{"compound": "amorphous In-Ga-Zn oxide (In:Ga:Zn = 1:3:6)", "system": "Zn atom (bonded to 5 O; 3.21 Å from the defect) at an O vacancy (charge 0; the missing O was bonded to 1 Ga and 3 Zn; nearest metals Zn at 1.5 Å, Ga at 2.2 Å, Zn at 2.4 Å, Zn at 2.6 Å and Ga at 3.1 Å)", "method": "r2SCAN", "remark": "such values missed their lab check; a learned potential made the glass; it may ionize in a larger cell", "nuclear quadrupole coupling constant C_Q of ⁶⁷Zn [MHz]": 13.5, "asymmetry parameter η of the electric field gradient tensor": 0.65}